Simulation summary

formula  space group  functional  remark  direct absorption edge (α = 1 μm⁻¹) [eV]  calculated absorption onset relative to the band gap [eV]  direct absorption edge (α = 10 μm⁻¹) [eV]  direct absorption coefficient at 589 nm [per μm]  ideal solar cell efficiency η (thickness L = 0.5 μm, direct absorption) [%]
Ba1 Cl1 O4 Tc1  C2/m, monoclinic  r2SCAN shifted to the HSE06 gap  -  3.24  0.34  3.47  0.00  2.6
C9H24CoNP2S  P-1  r2SCAN+rVV10 shifted to the HSE06 gap  -  4.31  0.20  4.54  0.00  0.0
silver copper fluoride (AgCu3F7)  P-1, triclinic  r2SCAN shifted to the HSE06 gap  -  3.47  0.08  3.54  0.00  1.4
Na3Li3HgBr8  R-3m  r2SCAN+rVV10 shifted to the HSE06 gap  -  3.53  0.53  4.42  0.00  1.2
Rb2Zn(N3)4  Pca21  r2SCAN shifted to the HSE06 gap  -  5.27  0.01  5.48  0.00  0.0
NaCd2MoF8  Cmmm  r2SCAN+U shifted to the HSE06 gap  -  5.58  2.59  6.68  0.00  0.2
M-type ErTaO4  -  r2SCAN shifted to the HSE06 gap  4f levels left out  6.04  0.28  6.26  0.00  0.0
As3 Cs1 O12 Sn2  R-3c, rhombohedral  r2SCAN shifted to the HSE06 gap  -  4.91  0.67  5.72  0.00  0.0
barium lutetium oxide (Ba3Lu2O6)  I4/mmm, tetragonal  r2SCAN shifted to the HSE06 gap  -  4.31  0.44  5.22  0.00  0.0
C16H14BrNO4  P2_1, monoclinic  r2SCAN+rVV10 shifted to the HSE06 gap  -  4.82  0.03  5.50  0.00  0.0
O4 Se1 Zn1  Cmcm, orthorhombic  r2SCAN shifted to the HSE06 gap  -  4.96  0.72  5.78  0.00  0.0
C13H13NO4  P-1, triclinic  r2SCAN+rVV10 shifted to the HSE06 gap  -  3.28  0.02  3.96  0.00  1.4
strontium cadmium titanium oxide (SrCdTi2O6)  C2/c, monoclinic  r2SCAN shifted to the HSE06 gap  -  5.03  0.26  5.28  0.00  0.0
RbBiCoF6  P3  r2SCAN+U shifted to the HSE06 gap  -  4.99  0.21  6.41  0.00  0.0
B2 O6 Tl3 Y1  P-3m1, trigonal  r2SCAN shifted to the HSE06 gap  -  3.54  0.09  3.56  0.00  1.1
norsethite BaMg(CO3)2  R-3c, rhombohedral  r2SCAN shifted to the HSE06 gap  -  7.26  0.98  7.98  0.00  0.0
rubidium potassium beryllium hydride (RbKBeH4)  Cmcm, orthorhombic  r2SCAN shifted to the HSE06 gap  -  5.65  0.25  5.95  0.00  0.0
F1 K1 O5 Pa2  P4/mmm, tetragonal  r2SCAN shifted to the HSE06 gap + spin-orbit coupling  -  5.07  0.70  5.41  0.00  0.0
Er1 H1 O12 P4  P2_1/c, monoclinic  r2SCAN shifted to the HSE06 gap  4f levels left out  8.40  0.68  9.14  0.00  0.0
ZnZrF6  R-3  r2SCAN shifted to the HSE06 gap  -  8.66  0.16  8.68  0.00  0.0
mercury cadmium bromide (HgCd3Br8)  R-3m, rhombohedral  r2SCAN+rVV10 shifted to the HSE06 gap  -  3.46  0.53  4.52  0.00  1.4
LiCoP2O7  P1  r2SCAN+U shifted to the HSE06 gap  -  3.01  0.02  3.11  0.00  4.5
MgCl2·H2O  Pnma  r2SCAN+rVV10 shifted to the HSE06 gap  -  7.13  0.06  7.80  0.00  0.0
potassium zinc iron fluoride (K3Zn2FeF9)  C2/m, monoclinic  r2SCAN+U shifted to the HSE06 gap  -  6.52  3.12  7.62  0.00  0.0